Crystal; Symmetry; Method; Result
Na2PtH6; Fm-3m; r²SCAN; "electron Frohlich coupling 2.35; electron polaron binding 86 meV; electron polaron mass 0.67 m_e; hole Frohlich coupling 4.14; hole polaron binding 156 meV; mean longitudinal polar phonon 36 meV"
Ag₃CrO₄F; P-43m; r²SCAN; isochoric specific heat at 298 K 0.407 J/(g K)